With r²SCAN+rVV10, we obtain for HfSnS$_{4}$ in P-3m1 a mean electron effective mass of 0.64 electron masses.

Calculations on 1T-platinum disulfide in P-3m1 ((10-10) plane strained biaxially by +2%) with LMBJ yield a mean electron effective mass of 0.41 electron masses.

With GGA-PBEsol, we obtain for In$_{3}$GaGe$_{4}$O$_{14}$ in R-3m a mean electron effective mass of 0.19 electron masses.

Calculations on PbMg2Zn2SeTe4 in Cm with optPBE-vdW yield a mean electron effective mass of 0.25 electron masses.